crystal  symmetry  functional  result
Nb2PmCs3O8  No. 164  r2SCAN meta-GGA  electron density-of-states effective mass 1.6 mₑ; N_C (300 K) 5e+19 cm^-3; energy distance from the lowest conduction band to the next 0.00 eV; m_h* 5.4 mₑ; hole density-of-states effective mass 12 mₑ; N_v at 300 K 1e+21 cm^-3
Ga2Ag4Mg3  No. 12  r2SCAN meta-GGA  cell volume per atom 18 Å³ per atom
RuNb6Ti2  No. 12  r2SCAN meta-GGA  ħω_p 4.18 eV; rms Fermi velocity ⟨v_F²⟩^(1/2) 3.22 ×10⁵ m/s; bulk resistivity × electron mean free path 9.89 ×10⁻¹⁶ Ω m²; smallest intraband plasma frequency 3.88 eV; Drude plasma energy (maximum over directions) 4.71 eV; product of bulk resistivity and mean free path (ρ_0λ) along the optimal axis 8.12 ×10⁻¹⁶ Ω m²
Ni7Ti3  No. 2  r2SCAN meta-GGA  average net Bader charge per Ti atom 1.44 e; average net Bader charge per Ni atom -0.62 e
CuHg2F8  C2/m  r2SCAN meta-GGA  ħω_p 0.48 eV; rms Fermi velocity ⟨v_F²⟩^(1/2) 0.87 ×10⁵ m/s; bulk resistivity × electron mean free path 210 ×10⁻¹⁶ Ω m²; smallest intraband plasma frequency 0.16 eV; Drude plasma energy (maximum over directions) 0.62 eV; product of bulk resistivity and mean free path (ρ_0λ) along the optimal axis 146 ×10⁻¹⁶ Ω m²
Ti2V2Co  I4/mmm  r2SCAN meta-GGA  n(Ti 3d) per atom summed over filled states 3.0; band center ε_3d − E_F of occupied Ti states -1.69 eV; n(V 3d) per atom summed over filled states 4.0; band center ε_3d − E_F of occupied V states -1.27 eV; n(Co 3d) per atom summed over filled states 7.8; band center ε_3d − E_F of occupied Co states -2.35 eV
Pu2Ac2O7  No. 227  r2SCAN+U  heat of formation -3.7 eV atom⁻¹
Cu4Pt3Sc2  No. 12  r2SCAN meta-GGA  average imaginary part of the interband relative permittivity (800–2500 nm) 33